Calculated properties

Crystal & System & Theory & Remark & Distance of the carbon atom from its nominal lattice position [Å] \\
\hline
wurtzite indium mononitride & substitutional C on the N site, zero net charge, N↑ − N↓ = 1 & r²SCAN & rough, as its electronic state depends on the k-points & 0.02 \\